First-principles data

## monoclinic gallium oxide, complex of a hydrogen interstitial defect and an oxygen interstitial, overall spin moment 1 μB when the defect charge is 0, 0 μB when it is -1, metastable arrangement when it is 0
DD-r²SCAN results
remark: one charge is never the lowest (negative U); the host also self-traps holes; such values missed their lab check
E_em for hole capture at q = -1 (vertical, if radiative): 0.78 eV
vertical absorption energy for exciting a valence band electron to the defect at charge 0: 4.99 eV

## α-quartz GeO2 (P3121), Al on Ge's site, net spin 2 μB at charge +1 and 1 μB at charge 0, in a metastable form at charge +1
DFT-r2SCAN results
remark: one charge would lose its carrier to a band; from an extrapolated curve; such values missed their lab check
relaxation energy in charge state +1, from the equilibrium geometry of charge state 0: 0.39 eV
Huang–Rhys factor on the q = +1 potential energy surface, starting from the q = 0 structure: 8.6

## gaseous SnMe2(NMe2), name: (dimethylamido)dimethyltin
CCSD(T)//ωB97X-D3(BJ) results
remark: not checked against measurements
vertical IP: 6.63 eV
adiabatic ionisation energy: 5.97 eV
vertical EA: 1.13 eV
EA_adiab: 1.76 eV
vertical detachment energy (VDE) of the anion: 2.41 eV

## F at an interstitial site in amorphous In-Ga-Zn oxide (In:Ga:Zn = 2:2:1 at. ratio), mean over 4 sites with 2 In around the defect's anion
DFT-HSE06 results
remark: a learned potential made the glass; not checked against measurements; a lower hop is often missed; one hop doesn't show how mobile it is
lowest barrier to a single site-to-site hop of F, q = -1: 0.80 eV

## Ge–O bond cleavage in GeF₃-OSiH₃ (a cluster model of SiGe oxide) by HF and H₃O⁺ in aqueous solution, extra explicit H2O: 3, etchant: 1 mol/L, preassociated, mechanism: associative
r²SCAN-D4/SMD//B3LYP-D4 results
remark: this method missed its lab check; the change with temperature is unreliable; the vibrations don't confirm a saddle
log10 k (Eyring, per bond, k in s⁻¹, 80 °C, 1 M preassociated etchant): 6.9

## the first intermediate in the aqueous cleavage of the Si-Si bond of SiH2(SiH3)-SiH3 (a cluster model of silicon) by F⁻, 6 further explicit waters, etchant at 1 mol/L, associative path; at this point: adduct
ωB97M-V/SMD//B3LYP-D4 results
Wiberg bond index of the Si–Si bond to the leaving group: 0.86
net atomic charge of the silicon centre from intrinsic atomic orbitals: 0.45 e
IAO atomic charge on the departing Si atom: 0.22 e
new-bond Si–F Wiberg index: 0.22

## vapor-phase oxidative addition (OA) step Ir(CH₂CHCH₂)(CO)₃ + CH₄ → IrH(CH₂CHCH₂)(CH₃)(CO)₃
transition-state theory with Eckart tunneling on PW6B95-D3(BJ)//ωB97X-D3(BJ) results
remark: the same calculation in ωB97M-V missed its lab check on rates; may be far slower at low pressure
log10 rate constant (cm3 molecule-1 s-1, 100 °C, high-P limit): -36.5
log10 rate constant (cm3 molecule-1 s-1, 200 °C, high-P limit): -31.4
log10 rate constant (cm3 molecule-1 s-1, 300 °C, high-P limit): -28.0
log10 rate constant (cm3 molecule-1 s-1, 400 °C, high-P limit): -25.6

## H/diamond(111), reaction Cl(g) + H* → HCl(g) (abstraction by a radical) at a surface C atom, lateral cell area of 0.88 nm²
HSE06-D3(BJ)//r²SCAN+rVV10 with a ωB97M-V cluster correction results
remark: not checked against measurements
ΔE_rxn from the separated reactants to the separated products: 0.01 eV